KPtP (space group P2$_{1}$3) / DFT (r2SCAN) / ΔE$_{f}$: -0.76 eV atom⁻¹
MnPS$_{4}$ (space group P$\bar{1}$) / r2SCAN+rVV10 / ΔE$_{f}$: -0.55 eV atom⁻¹